Simulation summary

| Formula | Space group | System | Method | Remark | Result |
|---|---|---|---|---|---|
| Cd3ZnSe2Te2 | Pm, no. 6 | Cl_Se defect (next to 3 Cd and 1 Zn), 1 in 8 | r2SCAN+SOC | doubtful: it includes the strain energy of another functional's geometry | substitution energy E_sub 0.84 eV |
| Ti4TaRu | C2/m, no. 12 | (110) slab, 11.6 Å film | HSE06 | - | calculated band gap Eg 0.00 eV |
| Ta2Ru3 | I4/mmm, no. 139 | (110) slab, 6.7 Å film | LDA | - | calculated band gap Eg 0.00 eV |
| TaMoN | P4/nmm, no. 129 | Li_Mo defect, 25% Li | N12 | - | mean density of states in a window of roughly ±0.4 eV centred on EF 0.423 states/eV per atom |
| Ba2In2O5 | C2/c | neutral Ba vacancy (site 2 of 2), 36-atom cell | PBEsol | doubtful: the moment doesn't fit the electron count, so bands are partly filled on this k-mesh | total magnetization of the cell 1.875 μ_B; maximum site-projected spin moment 0.533 μ_B |
| ScPdGa | Pnma | (001) surface, 7.5 Å film | MACE-MPA-0 (machine-learned potential) | - | specific surface energy 1.48 J m⁻² |
| YSc2Rh3 | P4/mmm, no. 123 | neutral V_Rh defect (13-fold site), 24-atom cell, from the pure elements | optPBE-vdW | doubtful: it includes the strain energy of another functional's geometry | ΔEf 2.10 eV |
| Ta3Ru4Cu | Pmmm | neutral Cu vacancy, 32-atom cell | PBEsol | - | mean density of states in a window of roughly ±0.4 eV centred on EF 0.461 states/eV per atom |
| YSc3In2N6 | C2, no. 5 | - | PET-OMat-S (machine-learned potential) | - | VRH shear modulus G 100.1 GPa; isotropic Young's modulus in the Voigt–Reuss–Hill (VRH) scheme 251.9 GPa; Poisson's ratio (Voigt–Reuss–Hill average) 0.258 |
| V4W3Cr | P4/mmm, no. 123 | (110) slab, 8.5 Å film | WC | - | work function Φ 4.48 eV |
| SrRuFeGe2 | I-4m2 | - | LDA | - | mean density of states in a window of roughly ±0.4 eV centred on EF 0.802 states/eV per atom; degree of spin polarisation around EF -49.14 %; maximum site-projected spin moment 2.030 μ_B |
| BaAgSbSe3 | P21/m, no. 11 | (110) slab, 11.3 Å film | HSE06 | - | calculated band gap Eg 1.75 eV |
| ZrTi2V3C6 | P-1 | neutral C vacancy (next to 2 Ti, 3 V and 1 Zr), 24-atom cell, from the pure elements | PBEsol | - | ΔEf 0.25 eV |
| Sc2AlSi2 | P4/mbm, no. 127 | - | AM05 | - | mean density of states in a window of roughly ±0.4 eV centred on EF 0.383 states/eV per atom |
| Cr4InGeC2 | P-6m2, no. 187 | Al_Ge defect, 1 in 4 | PBEsol+DMFT | - | maximum long-time d-shell magnetic moment in the paramagnetic phase 0.624 μ_B; largest instantaneous d-shell magnetic moment 2.064 μ_B |
| V3Ir | Fm-3m | (110) surface, 10.5 Å film | HISS+SOC | - | mean density of states in a window of roughly ±0.2 eV centred on EF 0.457 states/eV per atom |
| Mg2Sc2Pd3Pt9 | I4/mmm, no. 139 | - | MS1 | doubtful: it includes the strain energy of another functional's geometry | ΔE_mix vs. P4/mmm MgScPd6 and P4/mmm MgScPt6 -1.143 meV atom⁻¹ |
| PbSO3 | P21/m | (010) surface, 10.6 Å film | HSE06@PBE | - | calculated Eg^dir 4.147 eV |
| CdHg3Te4 | I-42m, no. 121 | - | PBEsol | - | E_form -0.20 eV/atom |
| Ca2Co3O8 | C2/m, no. 12 | - | HSE12s | - | mean density of states in a window of roughly ±0.4 eV centred on EF 0.000 states/eV per atom; maximum site-projected spin moment 1.072 μ_B |
| Sr2SnO4 | P42/ncm, no. 138 | P_O defect (site 2 of 3), 1 in 16 | r2SCAN+rVV10 | - | total magnetization of the cell 1 μ_B; maximum site-projected spin moment 0.500 μ_B |
| Ag4TeSe5 | I4/m, no. 87 | - | r2SCAN | - | mean density of states in a window of roughly ±0.2 eV centred on EF 0.485 states/eV per atom |
| GaAlSe3 | Cmc21, no. 36 | freestanding sheet, 3 layers | GW (G₀W₀@r2SCAN) | - | calculated band gap Eg 3.07 eV |
| Zr2ZnN | R-3m, no. 166 | (11-20) slab, 4.9 Å film | HSE06 | - | work function Φ 3.54 eV |